DFT results

Within r2SCAN ΔSCF on HSE06 geometries, a Si atom (bonded to 1 O at 1.64 Å and 3 Si at 2.30 to 2.33 Å; 2.4 Å into the Si from the interface) in a stack of Si(001)–SiO₂ interface subjected to a biaxial compression of 1.5% (remark: atoms' shifts narrowly missed their lab check; one small model of the interface; the frozen core made Si's shifts 12% too large in test molecules) is found to have a Si 2p binding energy shift relative to the average inside the Si layer of 0.55 eV.